Calculated properties

We ran DFT-PBEsol on the Pb₄SSe₂Te(112̄0) surface (space group R3m, no. 160) (t_film = 6.5 Å) and found that its E_vac − E_CBM is 4.05 eV. When GaCo₄Sc₅ (space group P4/mmm, no. 123) is calculated with HSEsol, the calculated energy band gap is 0.00 eV.